Computed values

r2SCAN+rVV10 predicts that hydroxylated bixbyite In2O3(111) (3.4 bridging OH nm⁻²) after exchange of 1.1 OH nm⁻² for Br (surface area of 1.78 nm² per cell) (remark: from a provisional projection) has a ⟨ICOHP⟩ of Br–In bonds, added Br bound to 2 In of -2.61 eV and an avg. Br-In bond order from ICOBI, added Br on 2 In of 0.40.